SrBiO2Br(110) slab in P2_1/m, slab thickness = 10.8 Å by r²SCAN -> surface energy 0.44 J m-2
Pt2Ni3Al5(110) slab in P2/m, slab thickness = 8.2 Å by PET-OMAD-S (machine-learned potential) -> surface energy 1.88 J m-2
ordered Ga0.8Al0.2As(100) slab in I-4, slab thickness = 13.5 Å by r²SCAN (remark: doubtful: it includes the strain energy of another functional's geometry) -> surface energy 1.16 J m-2
Bi3InTe6 in Cmc21, (010) surface, 7.6 Å film by HSE06 -> surface energy 0.10 J m-2
V2CGe(11-20) slab in R3m, slab thickness = 8.8 Å by r²SCAN (remark: doubtful: the cells may be in different spin or electronic states, so their differences needn't come from the stated change) -> surface energy 2.51 J m-2
Fe3Ni5(11-20) slab in R3m, slab thickness = 4.9 Å by PET-OMat-S (machine-learned potential) -> surface energy 2.37 J m-2
La4CSe3(010) slab in P2/c, slab thickness = 8.4 Å by MS-PBEl (remark: doubtful: it includes the strain energy of another functional's geometry) -> surface energy 0.62 J m-2
BaAgSi(11-20) slab in P6_3/mmc, slab thickness = 4.4 Å by r²SCAN+SOC -> surface energy 0.77 J m-2
V4Al3(100) slab in I4/mmm, slab thickness = 4.7 Å by SevenNet-l3i5 (machine-learned potential) -> surface energy 2.07 J m-2
Mg6Bi2N(111) slab in Fm-3m, slab thickness = 5.2 Å by PBEsol -> surface energy 0.65 J m-2
Na2Li2PbSb2(10-11) slab in R-3m, slab thickness = 8.4 Å by MS2 (remark: doubtful: it includes the strain energy of another functional's geometry) -> surface energy 0.52 J m-2
Au2Ag2SnBi(100) slab in I4mm, slab thickness = 8.3 Å by r²SCAN -> surface energy 0.72 J m-2